Computed values

Calculations on Au(Cd) in zincblende CdS (space group F-43m, no. 216) with HSE06 yield a shortest Au–S bond length, q = +2 of 2.32 Å, a magnitude of the Au displacement from its lattice site for defect charge +2 of 1.16 Å, a shortest Au–S bond length, q = 0 of 2.36 Å, a magnitude of the Au displacement from its lattice site for defect charge 0 of 0.62 Å, a shortest Au–S bond length, q = -1 of 2.32 Å and a magnitude of the Au displacement from its lattice site for defect charge -1 of 1.00 Å.